Task: estimate the HSE06 (partly with r2SCAN force constants) + T-matrix result for Ge on C's site in 4H-SiC in P63mc (4H polytype, hexagonal (h) C site, neutral) (remark: not checked against measurements).
Answer: frequency of resonant phonon scattering 5.2 THz